r2SCAN+rVV10//PBE0-D3(BJ) gives the gas-phase reaction AlHF2 → AlF + HF (remark: the same calculation in ωB97M-V missed its lab check on main-group barriers) an activation enthalpy at 298 K (one step) of 299.3 kJ/mol.
transition-state theory with Eckart tunneling on ωB97M-V//ωB97X-D3(BJ) predicts that gas-phase silyl group transfer between MoOCl3 and Si2H6 producing MoO(SiH3)Cl2 and SiH3Cl (remark: not checked against measurements) has a log10 of the reaction probability per collision (100 °C, high-pressure limit) of -18.1, a log10 of the reaction probability per collision (200 °C, high-pressure limit) of -15.6, a log10 of the reaction probability per collision (300 °C, high-pressure limit) of -13.9 and a log10 of the reaction probability per collision (400 °C, high-pressure limit) of -12.7.
PBE0-D3(BJ)//ωB97X-D3(BJ) gives the gas-phase ion-pair formation e⁻ + InH3(NH3) → InH2(NH3)⁺ + H⁻ + e⁻ (remark: not checked against measurements) a thermochemical threshold energy at 0 K of 8.07 eV.
rev-vdW-DF2//r2SCAN+rVV10 gives the reaction Al* + F* + HCOOH(g) → Al(HCOO)* + HF(g) at a top Al atom (originally bonded to 2 O and 2 F) on a-Al2O3 with 7.2 F/nm² (1.11 nm² cell) (remark: not checked against measurements; one patch of a glass that a learned potential made; the surface is metastable, as it has a lower form) a reaction energy of the ligand's uptake of -0.27 eV.
HISS gives a substitutional nitrogen impurity (N_O) in an amorphous oxide of In and Ga in the atomic ratio 1:5 (at an O site originally bonded to Ga at 1.85 Å, Ga at 1.90 Å, Ga at 1.91 Å) (remark: a learned potential made the glass; not checked against measurements, and a related check on crystals missed; one site in one model) a transition level below conduction band (+1/-1) of 2.11 eV and a transition level above valence band (+1/-1) of 2.16 eV.
HSE06 on r2SCAN+rVV10 geometries gives antipolar orthorhombic (Pbca) Hf0.5Zr0.5O2 with Al on 12.5% of the cation sites, Ge on 6.25% of the cation sites and compensating vacancies on 3.12% of the O sites (stress-free, one quasi-random Hf13Zr13Al4Ge2O62 cell) (remark: not checked against measurements; the polar phase is strongly distorted) an energy relative to the polar Pca21 phase of 17.9 meV per formula unit.
transition-state theory on r2SCAN+rVV10 with rev-vdW-DF2's prefactor predicts that a lone S atom on otherwise adsorbate-free θ-TaN(0001) with Ta as the outermost layer (remark: this method missed its lab check on barriers; the slab's magnetism may be an artefact) has a rate per path of hopping in the easiest direction (25 °C) of 6.1 s⁻¹, a rate per path of hopping in the easiest direction (100 °C) of 1500 s⁻¹, a rate per path of hopping in the easiest direction (250 °C) of 800000 s⁻¹ and a rate per path of hopping in the easiest direction (400 °C) of 2.6e+07 s⁻¹.
ωB97M-V//ωB97X-D3(BJ) predicts that the gas-phase dissociation SiF3(NMe2)⁺ → SiF2(NMe2) + F⁺ (remark: not checked against measurements) has a dissociation energy at 0 K of 15.48 eV.
r2SCAN+rVV10 gives the 180° polarization domain wall on the (100) plane of orthorhombic ZrO2 (space group No. 29, Pca2_1) (with the tetragonal pattern reversed and the polar layers in register, strained across the polar axis by 0% along a and -1.5% along b) (remark: not checked against measurements) a wall energy of 195.5 mJ/m², a barrier for the whole wall to move one step (with oxygen crossing the cation plane) of 28.6 mJ/m², a field that removes the barrier for the whole wall to move at 0 K (with oxygen crossing the cation plane) of 2.9 MV/cm, a change in polarization across the wall (with oxygen crossing the cation plane) of 130.5 μC/cm² and an expansion across the wall of -5 pm.
ωB97X-D3(BJ) gives gaseous InMe(nBu) (name: butyl(methyl)indium) a shortest In-C distance (center to ligand) of 2.187 Å, a longest In-C distance (center to ligand) of 2.198 Å and a C-In-C angle of 118 degrees.
RPBE//r2SCAN+rVV10 gives the reaction Zr* + 4 F* + 2 HBr(g) → Zr vacancy + ZrF2Br2(g) + 2 HF(g) at a top Zr atom (originally bonded to 6 F) on β-ZrF4(100) (1.54 nm² cell) (remark: r2SCAN+rVV10 missed its lab check on which materials etch) an overall reaction energy per atom removed of 1.12 eV.
B2GP-PLYP-D3(BJ)//ωB97X-D3(BJ) gives the gas-phase dissociation Al(iPr)Cl2 → Al(iPr)Cl + Cl (remark: not checked against measurements) a bond dissociation energy at 0 K of 5.00 eV.
rev-vdW-DF2//r2SCAN+rVV10 predicts that the etch step (*Ge)GeCl3 → *GeCl + GeCl2(g) (GeCl2 leaving; once the site has reacted with 2 HCl) on Ge(111), with one Cl on each top Ge atom (1.25 nm² cell) (remark: r2SCAN+rVV10 missed its lab check on barriers; includes the strain of a crowded layer; its electronic state is in doubt) has an activation barrier of 0.11 eV, a reverse barrier (from the adsorbed products) of 0.67 eV and an overall barrier (largest rise from any state to a later one, desorption included) of 0.32 eV.
PBEsol on rescaled r2SCAN cells predicts that non-crystalline Ti38B25N37 (without spin) (remark: not checked against measurements; a learned potential made the glass) has a density of 4.34 g/cm³.
PBE0-D3(BJ) gives gaseous CuCp(vtms) (vtms: vinyltrimethylsilane) a shortest Cu-C distance (centre to ligand) of 1.981 Å, a longest Cu-C distance (centre to ligand) of 2.203 Å, an intrinsic atomic orbital charge on the central Cu of 0.97 e and a Bader charge on the central Cu of 0.58 e.
HSE06//r2SCAN+rVV10 gives a rearranged form of bare monoclinic HfO2(001), after replacing 2.8 O per nm² by 2 Cl each (1.05 nm² cell) (remark: a rebuilt layer, which a real surface needn't reach) a shift of the vacuum level from the unmodified surface (against the potential deep in the slab) of 0.07 eV.
DD-PBE0 on HSE06 geometries gives interstitial N in wurtzite GaN (space group P63mc) (charge +2, spin 1/2, about C1 symmetry) a net spin on all the Ga atoms of 0.09 electrons and a net spin on all the N atoms of 0.92 electrons.
transition-state theory on r2SCAN+rVV10 gives the reaction Ru(EtCp)2 → C14H17Ru* + H* (by C-H scission; Ru(EtCp)2 = bis(ethylcyclopentadienyl)ruthenium) at a full inhibitor layer of acetic acid (bound by AcOH → C2H3O* + O* + ½ H2; 3.9 per nm²), less one molecule per cell, on pristine Mo(110) (1.54 nm² cell, gas at 10 Pa) (remark: not checked against measurements; with estimated vibrations) a Arrhenius activation energy of the reaction from the adsorbed state (250 °C) of 0.68 eV, a log10 of the prefactor of the reaction from the adsorbed state in s⁻¹ (250 °C) of 12.9, a log10 of the rate constant of the reaction from the adsorbed state in s⁻¹ (250 °C) of 6.3, a log10 of the reverse rate constant in s⁻¹ (250 °C) of 10.9 and a log10 of the reaction probability per collision (250 °C) of -1.4.
DFT-r2SCAN gives an In atom (bonded to 6 O; 3.39 Å from the defect) at an O vacancy (charge +2; the missing O was bonded to 1 In and 3 Zn; nearest metals Zn at 2.3 Å, Zn at 2.3 Å, Zn at 2.5 Å, In at 2.5 Å and Zn at 3.0 Å) in a-InZnO (In:Zn = 1:1) (remark: not checked against measurements; a learned potential made the glass; without the cell's charged background, about 0.2 eV higher per unit of positive charge; with the core hole its sign may differ) an initial-state In 1s binding-energy shift (relative to its element's mean in the defect-free film) of 0.00 eV and an initial-state In 1s binding-energy shift (relative to the same atom without the defect) of 0.20 eV.
DFT (LDA) gives Mg-Ta co-doped wurtzite GaN with 8.33% Mg and 4.17% Ta on the cation sites (stress-free, one quasi-random Ga42Mg4Ta2N48 cell) (remark: the same calculation in r2SCAN+rVV10 missed its lab check) an optical permittivity perpendicular to c of 5.75 and an optical permittivity along c of 5.96.
rev-vdW-DF2//r2SCAN+rVV10 gives the reaction 1/2 Cl2(g) → Cl(surface) on GaAs (110) surface, bare before adsorption, with 5.9 × 10¹⁴ Cl atoms/cm² adsorbed (1.35 nm² cell) (remark: r2SCAN+rVV10 missed its lab check on metals; a rebuilt layer, which a real surface needn't reach) a mean reaction energy (from zero up to this coverage) of -1.84 eV and a mean reaction energy (from 4.4 per nm² up to this coverage) of -2.09 eV.
rev-vdW-DF2 predicts that the reaction SiCl2(CH3)2* → SiCl(CH3)2* + Cl* on Ni(111) (remark: not checked against measurements) has a reaction energy (each species adsorbed separately) of -1.14 eV.
DFT-HSE06 gives an O vacancy in amorphous In-Ga oxide (In:Ga = 1:1) (mean over 3 sites with 3 Ga around the O site) (remark: a learned potential made the glass; probably too shallow; leaves out levels buried in the valence band; some of its traps are shallow in r2SCAN, and may ionise in a larger cell) a filled Kohn-Sham defect level relative to the conduction band minimum (charge 0) of -1.64 eV.
PBEsol on HSE06 geometries gives interstitial Ti in 4H-SiC (space group P63mc) (4H polytype, charge +3, spin 1/2, about Cs symmetry, nucleus: Si with 4 C at 1.77 to 2.04 Å and 1 Ti at 2.31 Å, 2.31 Å from the atom with the most spin, mean of 2 alike) (remark: a mean over unlike nuclei or directions) a net spin on the atom (in its Voronoi cell) of 0.017 electrons.
rev-vdW-DF2 on r2SCAN+rVV10 geometries gives the reaction Si-O + NH3 → Si-NH2 + H-O of one molecule with one Si-O bond in glassy phosphosilicate network of composition Si32P4O74 with 0.125 P atoms per Si (at one 1.65 Å bond picked for a low transition state, with the attacked Si bonded to 4 O, and the leaving O to 1 P and 1 Si at an angle of 153° to the bond) (remark: barely checked against measurements; the glass is a bond-switching model; probably about 0.2 eV too low, to judge by coupled cluster on molecules; the highest of 2 saddles) a transition-state energy (relative to the free gas and the empty glass) of 0.36 eV and an activation barrier (from the molecule's lowest state beside the bond) of 0.93 eV.
PBE0-D3(BJ)//ωB97X-D3(BJ) predicts that the gas-phase dissociative ionization e⁻ + n-C6H14 → CH3CH2CHCH2CH2CH3⁺ + H + 2 e⁻ (parent molecule: hexane) has a thermochemical threshold energy at 0 K of 10.94 eV.
PBE0-D3(BJ) gives the gas-phase reaction NCl2 → NCl + Cl (remark: not checked against measurements) a bond dissociation enthalpy at 298 K of 196.3 kJ/mol and a reaction entropy at 298 K and 1 bar of 117 J/(mol K).
DFT-PBEsol predicts that wurtzite AlN with Yb on 33.3% of the cation sites (stress-free, one quasi-random Al32Yb16N48 cell, single domain) (remark: not checked against measurements) has an elastic constant C11 of 262 GPa, an elastic constant C12 of 135 GPa, an elastic constant C13 of 125 GPa, an elastic constant C33 of 208 GPa and an elastic constant C44 of 81 GPa.
transition-state theory on rev-vdW-DF2//r2SCAN+rVV10 gives the reaction SiMe3(NMe2) → SiMe3* + NMe2* (SiMe3(NMe2) = (dimethylamino)trimethylsilane) on pristine Cu(111) (0.88 nm² cell, gas at 10 Pa) (remark: this method missed its lab check on sticking probabilities; the product can fall back, so it assumes a further step that takes 1 s; with estimated vibrations) a log10 of the net rate per site in s⁻¹, ignoring competing reactions (150 °C) of -14.2, a log10 of the net rate per site in s⁻¹, ignoring competing reactions (250 °C) of -12.7, a log10 of the net rate per site in s⁻¹, ignoring competing reactions (350 °C) of -12.7 and a log10 of the net rate per site in s⁻¹, ignoring competing reactions (450 °C) of -12.8.
DFT-r2SCAN gives an O atom (bonded to 4 Zn at 1.87 to 2.14 Å) in amorphous multicomponent oxide with In, Ga and Zn cations in a mole ratio of 1:1:4 (defect-free, quenched sample 1) (remark: such values missed their lab check; a learned potential made the glass; the sign means little, as η is near 1) a quadrupole coupling C_Q of ¹⁷O of -3.26 MHz and a field-gradient asymmetry η of 0.99.
HSE06 on r2SCAN geometries predicts that a Ga atom (bonded to 5 O; 2.80 Å from the defect) at interstitial H (charge -1; as a hydroxyl; nearest metals In at 2.6 Å, Zn at 2.6 Å, Ga at 2.7 Å, Ga at 2.8 Å and In at 3.0 Å) in amorphous form of InGaZnO4 (remark: such values missed their lab check; a learned potential made the glass; metals trap two of the electrons, and in HSE06 such forms are almost never as stable as charge +1; includes a lasting rearrangement of the glass; the sign means little, as η is near 1) has a quadrupole coupling C_Q of ⁷¹Ga of -23.4 MHz.
CCSD(T)//PBE0-D3(BJ) gives the gas-phase reaction SbMe2(hmds) → SbMe2 + hmds (hmds: bis(trimethylsilyl)amido) (remark: not checked against measurements) a bond dissociation enthalpy at 298 K of 294.4 kJ/mol.